Computed values

Formula & Space group & Case & Method & Closest N-Si contact [Å] & Closest N-Ta contact [Å] & Shortest distance from N to any Si site of the undistorted host lattice [Å] & N jump distance [Å] \\
\hline
tantalum disilicide (TaSi$_{2}$) & P6$_{2}$22 & nitrogen hopping between interstitial positions, highest TS for 2D diffusion in the (001) plane, N coordination: 1 Si + 2 Ta & r2SCAN & 1.71 & 2.00 & 1.41 & 1.67 \\